ZrCl4 adsorbed on bare Re(0001), coverage 0.95 per nm², intact; r²SCAN+rVV10; shortest adsorbate–surface Zr–Re distance 2.69 Å; shortest adsorbate–surface Cl–Re distance 2.60 Å; largest adsorption-induced change in Zr-Cl bond length 0.237 Å